First-principles data

At the rVV10 level, monoclinic Hg2SbPO4I2 (space group Pm) shows a V/N of 22.2 Å³/atom.